First-principles data

Crystal, Symmetry, Case, Functional, Remark, Principal value of A(⁶⁹Ga) closest to zero [MHz], ⁶⁹Ga A-tensor eigenvalue of intermediate magnitude [MHz], Largest-magnitude principal value of the ⁶⁹Ga hyperfine tensor [MHz]
wurtzite GaN, P63mc, "vacancy of Ga, charge 0, spin 3/2, about C3v symmetry, nucleus: Ga with 4 N at 1.92 to 1.95 Å, 1.92 Å from the atom with the most spin, mean of 3 alike", HSE, the isotropic part lacks core polarization, -27.4, -30.2, -30.6